DFT results

formula; space group; case; functional; strain-induced change in total energy [meV per atom]; average in-plane normal stress (+ tensile, − compressive) [GPa]
Ruddlesden-Popper Sr2SnO4; I4/mmm, tetragonal; -0.5% biaxial strain in the (001) plane; CHGNet 0.3.0 (machine-learned potential); 0.423; -0.894